DFT results

At the HISS level, V_O near the SiO<sub>2</sub>/4H-SiC interface, polar (0001) and (000-1) faces (a-SiO<sub>2</sub>, 5.0 Å from interface 1 with the Si-terminated (0001) face of 4H-SiC, 2-Si-bonded site) (remark: one site in one model; one charge is only metastable; the same calculation in HSE06 missed its lab check) shows a position of the +1/0 charge transition level relative to the valence-band maximum of 4H-SiC of -0.25 eV.